DFT results

According to r²SCAN+SOC, Cl3FN4Th4 (#8) (remark: doubtful: it includes the strain energy of another functional's geometry) has an enthalpy of formation of -2.6 eV per atom.